## bare (0001)-oriented slab of hexagonal La2O3, surface O atom (bonded to 4 La; 0.7 Å below the adsorbate-free surface's top heavy atom) beside reacted MeOH (split into CH3O (on La) and H (on La and O)), areal coverage of 0.83 per square nanometer
r2SCAN+rVV10 results
remark: other products may be lower
shortest bond length O-La: 2.29 Å
longest bond length O-La: 2.77 Å